Calculated properties

orthorhombic NiGe [Pnma], dilute Sc solute | r²SCAN | solution energy of Sc on the Ge site: -0.68 eV | ΔH_sol(Sc on Ge site) at saturation: 1.45 eV | relaxation volume of Sc on the Ge site: 4.3 Å^3 | solute–vacancy binding energy of Sc substituting for Ge: 0.79 eV